First-principles data

With DD-r2SCAN, we obtain for O on N's site next to a vacancy of N in beta-Si3N4 in P63/m (on the N site with 3 Si neighbours at a mean 1.73 Å and the N site with 3 Si neighbours at a mean 1.74 Å, net spin 0 μB at charge 0 and 1 μB at charge -1, in a metastable form at charge -1) an acceptor ionization energy (0/-1) of 5.08 eV and a charge-state transition level (0/-1) under the CBM of 1.87 eV.
Calculations on a Zn atom (bonded to 4 O; 2.44 Å from the defect) at interstitial H (charge -1; as a hydroxyl; nearest metals Zn at 2.4 Å, Zn at 2.4 Å, Ga at 2.5 Å, Zn at 2.9 Å and Zn at 3.1 Å) in amorphous GaZnO_x (Ga/Zn = 1/2) with LAK on r2SCAN geometries (remark: such values missed their lab check; a learned potential made the glass; metals trap two of the electrons, and in HSE06 such forms are almost never as stable as charge +1; includes a lasting rearrangement of the glass) yield a ⁶⁷Zn quadrupolar coupling constant C_Q of 38.8 MHz.
With r2SCAN meta-GGA, we obtain for the Ga–Ga complex (Ga_Ti–Ga_Ti) in rutile titanium dioxide (charge -2, atom: O with 1 Ti at 1.85 Å and 2 Ga at 1.95 Å, 2.0 Å from the defect) a ground-state Bader charge of O of -1.20 e and a shift in the QTAIM atomic charge of O from its value in the defect-free crystal of -0.03 e.
With RPBE+D4, we obtain for C at the coincidence interface of Cu(111) with two sheets of 2H-MoS2 (1.04 nm² of interface per solute atom, surface cell ratio 19:12, relative rotation 6.6°, residual MoS2 strain -0.2% / -0.2%) (remark: the same calculation in r2SCAN missed its lab check; an idealized interface, with no sites tried inside the MoS2; includes a transfer of charge that parted faces wouldn't have) a Δ(2γ_int) per solute atom in the Rice-Wang model, solute on the MoS2 fracture surface (negative = embrittling) of 2.81 eV.
Calculations on interstitial oxygen close to the interface between Al2SiO5 and GaN(0001) (0.0 Å into the amorphous Al2SiO5 from interface 2, the N face, (000-1), of GaN against Al2SiO5, bonded to 1 Al + 3 Ga at charge +2, bonded to 1 Ga + 2 Si at charge -2) with r2SCAN meta-GGA (remark: one site in one model; the same calculation in HSE06 missed its lab check) yield an E_t − E_v (0/-2), GaN of 1.98 eV.
Calculations on the O atom (of those within 4 Å) whose 1s level changes most at an O vacancy (charge +2) in low-density amorphous InGaZnO4 (5.53 g/cm³) with HSE06 on r2SCAN geometries (remark: such values missed their lab check; a learned potential made the glass; some sites include a lasting rearrangement of the glass) yield a mean abs(C_Q) of ¹⁷O over 33 sites of 4.35 MHz, a 33-site minimum of the magnitude of C_Q = eQV_zz/h for O-17 of 1.76 MHz, a maximum magnitude of the ¹⁷O quadrupolar coupling constant C_Q over 33 sites of 7.17 MHz, a 1σ width of the distribution of oxygen-17 quadrupolar coupling (C_Q) magnitudes over 33 sites of 1.59 MHz and a mean magnitude of the ¹⁷O quadrupolar coupling constant C_Q over the 3 sites coordinated by 1 Ga and 3 Zn of 2.47 MHz.
With rev-vdW-DF2 with HSE06 band edges, we obtain for interstitial Pd (Pd_i) in luzonite Ga0.75Al0.25As (ordered alloy, chemical potentials referenced to the elemental phases) (remark: a lower state may be missing; not checked against measurements) an energy of defect formation with the Fermi level at the gap centre of 1.20 eV and an equilibrium charge state for a mid-gap Fermi level of 0.00 e.
Calculations on the silicon nitride wet-etch step in which aqueous HF with H3PO4 breaks the Si-N bond of the model cluster Si(OH)2F-NHSiH3 (3 more waters included explicitly, 1 mol dm⁻³ etchant with its components already associated, proceeds associatively) with LC-ωPBE-D3(BJ)/SMD//B3LYP-D4 (remark: this method missed its lab check) yield a free energy of the pre-reaction complex with respect to the isolated reactants at 25 °C of 12.0 kJ mol⁻¹, a ΔG_TS1 relative to the sum of the isolated reactants (Si–O bond making, T = 25 °C) of 46.9 kJ mol⁻¹, a Gibbs free energy of the first intermediate (adduct) relative to the separated reactants at 25 °C of -0.5 kJ mol⁻¹, a Gibbs free energy of TS2 (Si–F bond formation with H transfer) relative to the separated reactants at 25 °C of 43.2 kJ mol⁻¹, a G(INT2, adduct) − G(separated reactants) at 25 °C of -15.9 kJ mol⁻¹ and a Gibbs free energy of TS3 (Si-O bond cleavage) relative to the separated reactants at 25 °C of 9.1 kJ mol⁻¹.
With LC-ωPBE-D3(BJ)/SMD//B3LYP-D4, we obtain for the aqueous oxidation of the Si-Si bond of SiH2(OH)-SiH3 (a cluster model of silicon) by H2O2 with NH3 (3 further explicit waters, etchant at 1 mol/L, its parts already together, multistep oxidation) (remark: this method missed its lab check) a free energy of the pre-reaction complex with respect to the isolated reactants at 25 °C of 17.6 kJ mol⁻¹, a first transition-state free energy with respect to infinitely separated reactants (silicon–oxygen bond formation and hydrogen transfer, 25 °C) of 38.6 kJ mol⁻¹, a Gibbs free energy of the intermediate (adduct) relative to the separated reactants at 25 °C of 36.2 kJ mol⁻¹, a second transition-state free energy at 25 °C for silicon–oxygen bond formation with hydrogen transfer and cleavage of the Si–Si and O–O bonds, referenced to infinitely separated reactants of 71.2 kJ mol⁻¹ and a relative Gibbs energy of the post-reaction complex (25 °C, separated reactants as zero) of -508.4 kJ mol⁻¹.
Calculations on the N–N complex (N_O–N_O) in hafnon (hafnium silicate) (spin-1/2 center with charge -1 and roughly C1 symmetry) with r2SCAN on HSE06 geometries (remark: this charge is never the stable one) yield a net unpaired spin on all hafnium atoms combined of -0.01 electrons, a net unpaired spin on all nitrogen atoms combined of 0.89 electrons, a net unpaired spin on all oxygen atoms combined of 0.10 electrons and a net unpaired spin on all silicon atoms combined of 0.01 electrons.
Calculations on an O atom (bonded to 2 Ga and 1 Zn; 3.09 Å from the defect) at an O vacancy (charge 0; the missing O was bonded to 3 Ga; nearest metals Ga at 1.4 Å, Ga at 1.9 Å, Ga at 2.7 Å, Zn at 3.2 Å and Ga at 3.5 Å) in amorphous Ga-Zn oxide (Ga:Zn = 2:1) with LAK on r2SCAN geometries (remark: such values missed their lab check; a learned potential made the glass) yield a ¹⁷O quadrupolar coupling constant C_Q of 4.72 MHz.
Calculations on a Zn atom (bonded to 5 O; 3.68 Å from the defect) at an O vacancy holding one H (charge +1; as H on metal; the missing O was bonded to 2 In, 1 Ga and 1 Zn; nearest metals In at 2.0 Å, Zn at 2.1 Å, In at 2.4 Å, Ga at 3.0 Å and Ga at 3.3 Å) in amorphous In-Ga-Zn oxide (In:Ga:Zn = 1:3:2) with r2SCAN meta-GGA (remark: not checked against measurements; a learned potential made the glass; without the cell's charged background, about 0.2 eV higher per unit of positive charge; with the core hole its sign may differ) yield a Zn 1s BE shift (initial state only) vs. mean Zn BE of the defect-free film of 0.20 eV and a defect-induced initial-state shift in the Zn 1s binding energy of the same atom of 0.05 eV.
With r2SCAN+rVV10//rev-vdW-DF2, we obtain for the reaction SiCl4* → SiCl3* + Cl* on Ru/Si-terminated CsCl-type RuSi(110) with 16.5 Ru per nm² preadsorbed (lateral cell area: 0.97 nm²) (remark: the same calculation in rev-vdW-DF2 missed its lab check on clean surfaces' barriers; the program warned about an electronic state; the saddle is mainly another motion than the bond's breaking; it binds differently on the clean surface; DFT didn't follow the whole path; the clean surface's value is doubtful; further bonds break past the saddle) an E_TS(covered) − E_TS(clean), both relative to the gas phase of -1.24 eV.
With r2SCAN+rVV10 on r2SCAN geometries, we obtain for the recoil ejection of WO from the surface of W(110), with half a layer of O in threefold hollows (2×1) (kick along the outward normal to the group WO as a whole with ligands that it shared with its neighbours, which has 10 W-W and 2 O-W bonds to the surface and whose W lies 1.20 Å below the highest atom, 1.13 nm² cell at 0 K) (remark: the same calculation in r2SCAN missed its lab check on differences between elements' cohesive energies) an unrelaxed removal energy of neutral WO (all atoms fixed) of 12.51 eV.
Calculations on the homogeneous gas reaction in which PtCl2(CO)2 oxidatively adds Cl2 to afford PtCl4(CO)2 with CCSD(T)//ωB97X-D3(BJ) (remark: the same calculation in ωB97M-V missed its lab check on transition metals' reaction enthalpies; the path may end in a higher isomer of the product) yield a ΔH_rxn at 298 K of -27.5 kJ mol⁻¹.
With optB88-vdW//rev-vdW-DF2, we obtain for the splitting of surface-bound Si2H6 into 2 surface-bound SiH3 fragments on rhodium(211) with a pre-existing chlorine coverage of 5.6 atoms per nm² (lateral cell area: 1.07 nm²) (remark: not checked against measurements; an adsorbed state may be short-lived; only a state on top of the layer, and a chemisorbed one may have been missed; it may split as it lands) a reaction energy at infinite separation of the adsorbed species of -3.23 eV.
Calculations on an O atom (bonded to 2 Ga and 1 Zn; 2.79 Å from the defect) at interstitial H (charge -1; as a hydroxyl; nearest metals Zn at 2.4 Å, Zn at 2.4 Å, Ga at 2.8 Å, In at 2.9 Å and Ga at 3.0 Å) in amorphous In-Ga-Zn oxide (In:Ga:Zn = 2:1:1) with LAK on r2SCAN geometries (remark: such values missed their lab check; a learned potential made the glass; it may ionize in a larger cell; metals trap two of the electrons, and in HSE06 such forms are almost never as stable as charge +1) yield a ¹⁷O quadrupolar coupling constant C_Q of 4.45 MHz.
With r2SCAN molecular dynamics, we obtain for the recoil ejection of HfCl from the surface of reconstructed m-HfO2(001) (initially bare) with 2.8 per nm² of O→2 Cl substitutions (outward normal recoil of the entire HfCl group, E = 12.06 eV (3 Hf-O + 1 Hf-Cl bonds to the substrate, Hf depth 2.27 Å from the topmost atom), 1.06 nm² lateral cell, 0 K, 1 trajectory, ejected fragment = kicked atoms + ligands carried along − any that split off) (remark: may be off, as the trajectory didn't conserve energy well) a peak binding force on the escaping fragment of 7.19 eV/Å and a height of the departing fragment above its starting position at the greatest restoring force of 1.02 Å.
With r2SCAN meta-GGA, we obtain for ML α-In2Se3 (in a form with sixfold metals and the middle anion off-centre, on its own relaxed lattice) (remark: not checked against measurements) a relative energy with respect to the polar structure of 29.11 meV per 5-atom cell.
With G0W0@ωB97X-D3(BJ)//ωB97X-D3(BJ), we obtain for gaseous Au(N2) (name: (dinitrogen)gold) (remark: not checked against measurements) an ionization energy of occupied level 7, counted from the highest, degenerate levels grouped of 34.8 eV.
With CCSD(T)//ωB97X-D3(BJ), we obtain for the gas-phase ion-pair formation e⁻ + TeCl(OSiMe3) → TeCl⁻ + OSiMe3⁺ (rearranged) + e⁻ (remark: not checked against measurements) a thermochemical threshold at 0 K of 6.63 eV.
With HSE06 ΔSCF on HSE06+D3(BJ) geometries, we obtain for an Al atom (bonded to 4 O at 1.71 to 1.89 Å; 1.7 Å from the defect's centre; 2.0 Å into the amorphous Al2O3 from the interface) at an O dangling bond (backed by two Al) (charge -1; 1.3 Å into the amorphous Al2O3 from the interface) in a stack of amorphous Al2O3/monolayer WSe2 stack (remark: atoms' shifts narrowly missed their lab check; one small model of the interface; the frozen core made Al's shifts 12% off in test molecules) an Al 2p BE shift vs. the same atom without the defect of -1.22 eV.
Calculations on an H atom (neighbours Ga at 1.66 Å (which has 4 O), Ga at 1.75 Å (4 O); nearest O at 2.35 and 2.40 Å) at an O vacancy with one H 3.9 Å away (charge -1; as H on metal; the missing O was bonded to 1 In, 2 Ga and 1 Zn; the metals nearest to the vacant site are Ga at 1.8 Å, In at 2.0 Å, In at 2.2 Å, Zn at 2.5 Å and In at 3.2 Å) in amorphous In-Ga-Zn oxide (In:Ga:Zn = 1:2:1) with r2SCAN meta-GGA (remark: such values missed their lab check, which had only other elements; a learned potential made the glass; the structure isn't a minimum in HSE06; metals trap two of the electrons, and in HSE06 such forms are almost never as stable as charge +1) yield a ²H quadrupole coupling constant C_Q of 0.089 MHz and a quadrupolar asymmetry parameter η_Q of 0.12.
With DFT-LDA, we obtain for 5L MoSe2 (AbA BcB AbA BcB CaC) (bottom-up stacking notation, uppercase anions) (remark: not checked against measurements) a valence band edge E_v relative to the vacuum above the top surface of -5.263 eV and a vacuum-aligned CBM (top-side vacuum reference) of -4.448 eV.